RhSF (P3m1), interstitial Rh
functional: r2SCAN+rVV10 with HSE06 band edges
(0/−1) CTL above the VBM: 1.47 eV
(0/−1) CTL below the CBM: 0.58 eV

Ti2Ru3As2 (R3m), Sn on As's site, site 3a at 0 0 0.25
functional: HSE06
(0/−1) CTL above the VBM: 0.00 eV
(0/−1) CTL below the CBM: 0.89 eV

Ag2BGaS4 (I-4), point defect S_{Ga}
functional: r2SCAN with HSE06 band edges
(−2/−3) CTL above the VBM: 1.96 eV
(−2/−3) CTL below the CBM: 0.86 eV

S2Sc2Se (Immm), point defect Se_{i}
functional: HSE06
remark: further charges may be stable
(+4/+3) CTL above the VBM: 0.12 eV
(+4/+3) CTL below the CBM: 2.01 eV
(+3/+2) CTL above the VBM: 0.24 eV
(+3/+2) CTL below the CBM: 1.89 eV
(+2/0) CTL above the VBM: 0.28 eV
(+2/0) CTL below the CBM: 1.85 eV

Al2Se2Te (I41md), point defect V_{Al}
functional: HSE06
(+1/0) CTL above the VBM: 0.82 eV
(+1/0) CTL below the CBM: 2.47 eV
(0/−1) CTL above the VBM: 0.87 eV
(0/−1) CTL below the CBM: 2.42 eV
(−1/−3) CTL above the VBM: 1.86 eV
(−1/−3) CTL below the CBM: 1.43 eV

α-Al2O3 (R-3c), C on Al's site next to Y on Al's site
functional: HSE06
remark: C_Al–Y_Al(-3) can rearrange into a lower defect; C_Al–Y_Al(-3) is lower with its parts further apart; C_Al–Y_Al(-3) has rearranged away from the named sites; C_Al–Y_Al(-4) has rearranged away from the named sites; the host may rearrange around C_Al–Y_Al(-4)
(−3/−4) CTL above the VBM: 6.22 eV
(−3/−4) CTL below the CBM: 1.88 eV

antifluorite Mg2Ge (Fm-3m), As on Ge's site
functional: r2SCAN with HSE06 band edges
(+1/0) CTL above the VBM: 0.50 eV
(+1/0) CTL below the CBM: 0.01 eV

h-BN (P63/mmc), nearest-neighbor Al_{B}–Al_{B} pair
functional: HSE06
remark: Al_B–Al_B(0) has rearranged away from the named sites
(+1/0) CTL above the VBM: 0.28 eV
(+1/0) CTL below the CBM: 5.27 eV